Computed values

Compound & Symmetry & Case & Method & Remark & Result \\
\hline
Ga3AlP4 & P-43m & Sc on Ga's site, an ordered alloy & HSE06 & - & closest scandium–phosphorus distance, charge state 0 2.50 angstrom; magnitude of the Sc displacement from its lattice site for defect charge 0 0.02 angstrom \\
free-standing (100) slab of polar orthorhombic (Pca21) HfO₂ with 6 cation layers & - & Sm-doped in the second cation plane, 2 Hf replaced and 1 O removed per 1×2 cell of 51 Å², no adsorbates, polar axis c & one-shot HSE06 on r2SCAN+rVV10 orbitals and geometries & not checked against measurements; the k-mesh can miss a band edge; 4f levels left out & ionization potential (IP) at the face nearest the dopants 7.78 eV; E_vac − E_VBM at the far surface 8.45 eV; depth of the conduction band minimum below the vacuum level of the face near the dopants 3.03 eV; electron affinity χ on the far side of the film 3.69 eV; computed bandgap (counting any surface states) 4.76 eV \\
cobalt (Co) & #225 & Sb_Co center & PBEsol & the same calculation in RPBE missed its lab check & relaxation volume 7.6 Å³; biaxial strain coefficient of the formation energy, (111) plane, tensile strain positive -165 meV/%; strain coefficient of the formation energy for uniaxial stress along [100], tension positive -31 meV/% \\
tantalum hemicarbide (Ta₂C) & #164 & yttrium diffusion by exchange with a vacancy, replacing tantalum, with a tantalum-site vacancy as its partner & r2SCAN & this method missed its lab check & activation energy for diffusion with a frozen-in vacancy concentration 3.15 eV \\
gaseous GeH2(AsH3) & - & name: (arsine)dihydridogermanium & G0W0@ωB97X-D3(BJ)//ωB97X-D3(BJ) & not checked against measurements & ionisation energy of occupied level 6, counted from the highest, degenerate levels grouped 21.9 eV \\
tantalum (Ta) & #136 & interstitial helium (Heᵢ) diffusion, in the fastest direction, nearly isotropic, under 1 bar of He, as if the solution stayed dilute and no compound formed & r2SCAN + harmonic transition-state theory & not checked against measurements & log₁₀ of the permeability Φ (atoms m⁻¹ s⁻¹) at 100 °C -33.6; log₁₀ of the permeability Φ (atoms m⁻¹ s⁻¹) at 400 °C -11.5; log₁₀ of the permeability Φ (atoms m⁻¹ s⁻¹) at 800 °C -1.2 \\
aqueous conversion of [Mn(C3H2O4)(OH)(H2O)3]⁻ (trigonal bipyramidal, sextet, ligand bound by 1 carboxyl O) to [Mn(C3H2O4)(OH)(H2O)2]⁻ (trigonal bipyramidal, sextet, ligand bound by 2 carboxyl O) & - & balanced by liquid water; ligand, in any protonation state: malonate & r2SCAN-D4/SMD//B3LYP-D4 with no outer waters & not checked against measurements & standard ΔG at 25 °C -12.4 kJ/mol \\
interstitial H near the interface of nitrided SiO2 on 4H-SiC(11-20) & - & 1.4 Å into the amorphous SiO2 from interface 1, bonded to 1 N at charge +1, bonded to 1 Si at charge -1 & HSE06 & one site in one model & net spin moment, q = -1 0.00 Bohr magnetons; minimum bond length at the H atom (H–Si bond), charge state -1 1.496 angstrom; IAO charge of the H atom, charge state -1 -0.24 e \\
α-cristobalite SiO₂(101) surface with 4.9 single silanol groups per nm² & - & band of the antisymmetric Si-O stretch of O bonded to Mg and two Si (mixed with the bend of OH bonded to Si; 2 modes per cell) at the reacting site before the step Mg-O-H* + Hf(NMe2)4 → Mg-O-Hf(NMe2)3* + HNMe2 (earlier: MgCp2 binds at O-H and loses Cp as CpH, then H2O replaces the grafted group's Cp with OH, releasing CpH), cell area 1.6 nm² & r2SCAN+rVV10 & other bonds also changed, which the equation doesn't show & average length of the bonds undergoing the stretching vibration 1.658 angstrom; bond-projected interatomic force constant in Cartesian coordinates 19.6 eV/Å²; relative weight of the specified vibration in the band 37 % \\
amorphous GaZnO_x (Ga/Zn = 5/1) & - & Ga atom (with a share of the trapped electrons; neighbours O at 1.85, 1.91 and 1.97 Å; nearest metal Zn at 2.51 Å; 4.21 Å from the defect) at interstitial H (charge -1; as a hydroxyl; nearest metals Ga at 2.4 Å, Ga at 2.6 Å, Zn at 2.6 Å, Ga at 2.7 Å and Zn at 2.9 Å) & r2SCAN & a learned potential made the glass; metals trap two of the electrons; includes a lasting rearrangement of the glass & number of s electrons gained within the atom's sphere on introducing the defect 0.11 \\
(0001)-oriented β-Si₃N₄ with 6.0 NH₂ and 6.0 NH surface species per nm² & - & band of the antisymmetric N-H stretch of weakly hydrogen-bonded NH2 bonded to Si (3 modes per cell) at the reacting site before the step N-H* + Si(nPr)(OMe)3 → N-Si(nPr)(OMe)2* + MeOH, cell area 1.5 nm² & PBEsol & not checked against measurements & infrared intensity per cell for polarization perpendicular to the surface 23 km/mol \\
amorphous Al₂O₃ with 7.2 OH groups/nm² & - & C atom (bonded to 3 H and C; one of 4 alike) of intact adsorbed SiH2(NEt2)2, adsorbed at an areal density of 0.45/nm² & HSE06 ΔSCF on r2SCAN+rVV10 geometries & not checked against measurements; one small patch, and a learned potential made the glass; the surface is metastable, as it has a lower form & C 1s core-level shift (CLS) relative to C bonded to 3 H and C in gas-phase SiH2(NEt2)2 -0.04 eV \\